Calculated properties

compound; symmetry; case; theory; remark; result
Ge_Zn-H complex near the a-HfO₂/a-InGaZn₄O₇ interface; -; 2.3 Å from interface 1 on the amorphous InGaZn₄O₇ side; DFT (r2SCAN); "one site in one model; this method missed its lab check"; "O–H interatomic distance, q = +3 0.974 Å; oxygen–hydrogen harmonic stretching wavenumber, charge state +3 3604 cm-1; anharmonic O-H stretch wavenumber, charge state +3 3411 cm-1; harmonic ν̃(O–D) for defect charge +3 2624 cm-1; anharmonic O-D stretching frequency, charge state +3 2521 cm-1"
TaNCl₂* + HCl* formation from Ta(HCl)NCl₂* on the (101̄1) plane of ε-TaN with a terminating N layer; -; -; r²SCAN+rVV10//rev-vdW-DF2; "the same calculation in rev-vdW-DF2 missed its lab check; freeing the products takes more than this barrier; no saddle was found on the path; a reactant or product has no intact minimum"; Ea along the proposed path (from the adsorbed reactant) 0.00 eV
ScCl on a ScSi(010) surface terminated by both Sc and Si atoms (indexed with c < a < b); -; -; rev-vdW-DF2; the program warned about an electronic state; "shortest Sc-Si distance (adsorbate Sc, surface Si) 2.58 Å; shortest Sc(adsorbate)–Sc(surface) bond length 3.30 Å; shortest Cl-Sc distance (adsorbate Cl, surface Sc) 2.57 Å; Sc–Cl bond length in the adsorbate 2.45 Å"
Ge; Fd-3m; cleavage through a sheet of interstitial H in the (111) plane, 14.31 H per nm² or 2 per primitive cell of the plane, neutral cell, cut between atomic planes 2.46 Å apart; DFT (r2SCAN); "the guests by themselves already part the crystal; on a k-mesh that may miss the band edges"; theoretical band-gap energy at an unrelaxed cleavage opening of 2.2 Å 0.58 eV
Al substituting for Sc at the Σ3 (112)[1-10] symmetric tilt grain boundary in L12 Al3Sc; -; solute coverage 1.22 atoms/nm²; r²SCAN + Landauer transport; "this method missed its lab check on pure metals' clean boundaries; may not be converged"; "added area-specific resistance vs. the undoped boundary 0.020 fΩ m²; areal resistance 1.80 fΩ m²; electron reflection coefficient R (mean) 50.3 %; ballistic Landauer conductance per unit area 0.2795 ×10¹⁵ S/m²"
gas-phase reaction Si2Cl6 → SiCl2SiCl3 + Cl; -; -; RPBE//PBE0-D3(BJ); not checked against measurements; ΔrH(298 K) 399.0 kJ mol⁻¹
SiH₂F* → SiH₂* + F* on the Si-terminated (101̄1) surface of hexagonal MoSi₂; -; -; rev-vdW-DF2; "this method missed its lab check; the surface itself rearranges; a pose with a barely broken bond is lower; further bonds break past the saddle"; intrinsic activation energy of the surface step, from the adsorbed reactant 0.05 eV
the gas-phase dissociation Mo(CO)3(NH3) → Mo(CO)3 + NH3; -; -; B2GP-PLYP-D3(BJ)//ωB97X-D3(BJ); not checked against measurements; 0 K bond dissociation energy 1.37 eV
β-silicon nitride; -; C–C defect pair (CN–CSi), charge +1, C1 symmetry, local vibrational mode: the 2nd highest of 4, in a phonon gap; DFT (r2SCAN); "its lab check passed, but had no case like this; the structure may be metastable in r2SCAN"; harmonic vibrational frequency shift on substituting ¹³C for both ¹²C atoms of the defect -7.3 cm-1
gas-phase dissociation Ni(CO)(PMe3)⁺ → Ni(PMe3)⁺ + CO; -; -; ωB97M-V//ωB97X-D3(BJ); "not checked against measurements; far from the other functionals; the double hybrid and the other functionals disagree"; D(0 K) 1.37 eV
amorphous InGaZnO4 (cooled at 270 K/ps); -; "Zn atom (bonded to 3 O; to 4 O without the defect; 2.44 Å from the defect) at an O vacancy (charge +2; the missing O was bonded to 1 In, 1 Ga and 2 Zn; nearest metals In at 2.2 Å, Ga at 2.4 Å, Zn at 2.4 Å, Zn at 2.5 Å and In at 3.6 Å)"; DFT (r2SCAN); "such values missed their lab check; a learned potential made the glass"; "⁶⁷Zn quadrupole coupling C_Q (eQV_zz/h) 52.4 MHz; quadrupole asymmetry parameter η 0.13"
gaseous AlH(NH3); -; name: amminehydridoaluminium; PBE0-D3(BJ)//ωB97X-D3(BJ); not checked against measurements; "IE_v 6.73 eV; adiabatic ionization energy 6.44 eV"
the gas-phase dissociative electron attachment e⁻ + YCl2(NEtMe) → YCl(NEtMe)⁻ + Cl; -; -; PBE0-D3(BJ)//ωB97X-D3(BJ); not checked against measurements; thermodynamic threshold (T = 0 K) 4.42 eV
regular Si-Si bond near the interface of SiO2 on Si(001) under 1.5% biaxial tension; -; 1.5 Å into the Si from interface 1, at a site bonded to 1 O + 3 Si; TASK; "one site in one model; one charge is only metastable; the same calculation in HSE06 missed its lab check"; defect level (+2/0) above EV of silicon -1.31 eV
electron-impact ion-pair formation from gas-phase ReOCl₃ giving ReOCl₂⁺ and Cl⁻; -; -; r²SCAN-D4//ωB97X-D3(BJ); "not checked against measurements; a ground state's spin is unsure"; thermodynamic threshold (T = 0 K) 8.60 eV
pristine InP(110); -; "reaction Si2H6(g) → SiH3* + SiH3* (dissociative adsorption; SiH3 goes to the In atom and SiH3 to the P atom) at two top atoms that surface each other across a trough (bare In and bare P), 1.47 nm² supercell"; transition-state theory on rev-vdW-DF2//r²SCAN+rVV10; r2SCAN+rVV10 missed its lab check on barriers; "decadic logarithm of the rate of passage over the barrier (s⁻¹ per empty site) starting from gas at 1 Torr and 400 °C -1.0; decadic logarithm of the rate of passage over the barrier (s⁻¹ per empty site) starting from gas at 1 Torr and 550 °C -0.5; decadic logarithm of the rate of passage over the barrier (s⁻¹ per empty site) starting from gas at 1 Torr and 700 °C -0.1; lg(k/s⁻¹) for passage over the barrier from the adsorbed state at 400 °C 5.4; lg(k/s⁻¹) for passage over the barrier from the adsorbed state at 550 °C 6.5; lg(k/s⁻¹) for passage over the barrier from the adsorbed state at 700 °C 7.3"
free-standing hexagonal BN monolayer with one B atom replaced by C; -; -; hybrid DFT (HSE06); such sites, shapes and spins missed their lab check; "total magnetic moment (spin only) in charge state -1 0.0 μB; separation between the C atom and its closest neighbour, N, for q = -1 1.47 Å; C Bader charge, charge state -1 0.75 e"
4H-silicon carbide; -; substitutional Zn on the Si site (ZnSi), lowest-energy configuration for each charge state; DD-r²SCAN; not checked against measurements; "charge-state -1 relaxation volume, Fermi level pinned to the valence band edge 5.4 Å³; relaxation volume of the defect with charge -1, electron chemical potential at the CBM 4.9 Å³; change in formation energy per unit tensile biaxial strain in the (001) plane for charge state -1 with the Fermi level at the valence band maximum -86 meV/%; minimum ∂E_form/∂ε over orientations, uniaxial tension along [100] with lateral relaxation, charge state -1, Fermi level at Ev -71 meV/%; upper limit over orientations of the formation energy vs. tensile strain slope, uniaxial stress along [100], charge -1, Fermi energy at the valence band edge -16 meV/%"
oxygen vacancy (V_O) in a-In₂O₃; -; independent structural model 1 with 180 atoms; hybrid DFT (HSE06); "a learned potential made the glass; not checked against measurements; the RPA puts such levels lower in energy"; depth of the thermodynamic transition level ε(+2/0) below the CBM, using the most stable site for each charge -0.65 eV
substitutional Sn on the Se site in freestanding 1T-SnSe₂ monolayer; -; -; rev-vdW-DF2; "depends on the cell's size; not checked against measurements"; "formation energy when neutral (from α-Sn and solid Se) 0.55 eV; zero-charge formation energy in Sn-rich growth conditions 0.15 eV; zero-charge formation energy in Se-rich growth conditions 1.36 eV"
elementary step SiCl₃F* + * → SiCl₃* + F* on tetragonal WSi₂(112) with Si termination; -; -; r²SCAN+rVV10//rev-vdW-DF2; "the same calculation in rev-vdW-DF2 missed its lab check; a lower path, on which other bonds change too, may exist; only an estimate, as no saddle converged"; "intrinsic activation energy of the surface step, from the adsorbed reactant 0.88 eV; Ea,app (from the gas-phase reactant) 0.47 eV"
aqueous [Fe(C2H3N)(H2O)5]³⁺; -; "octahedral, sextet, ligand bound by 1 N; ligand, in any protonation state: acetonitrile"; ωB97M-V/SMD//B3LYP-D4 with no outer waters; -; "Fe partial atomic charge (IAO) 2.01 e; intrinsic atomic orbital charge on the acetonitrile ligand 0.17 e; mean net charge per inner-sphere water molecule in the intrinsic atomic orbital basis 0.16 e; most positive IAO partial charge among the hydrogen atoms 0.461 e; spin population at the Fe center 4.41"
vacancy-compensated Dy-doped HfO₂ (monoclinic, P21/c) with 6.25% Dy on cation sites and 1.56% vacancies on O sites; -; fully relaxed, single Hf₃₀Dy₂O₆₃ SQS; r²SCAN+rVV10; -; "mass density ρ 9.979 g/cm3; effective polar phonon frequency ω_eff 342 cm-1"
the reaction CNH* → NH* + C* on Si-terminated NbSi2(10-12); -; -; RPBE//rev-vdW-DF2; "not checked against measurements; the surface itself rearranges"; reaction energy relative to isolated adsorbed species, without coadsorbate interactions -0.30 eV